DFT results

1. H interstitial near the SiO2/4H-SiC(11-20) interface, bonded to 1 C + 1 Si at q = +1 and to 2 Si at q = -1, 4H-SiC, 1.5 Å from interface 1: TASK (remark: one site in one model; shallow levels aren't counted) lowest-formation-energy charge state with the Fermi level at the valence band edge of 4H-SiC 1 e, defect charge state with the Fermi level at the conduction band edge of 4H-SiC -1 e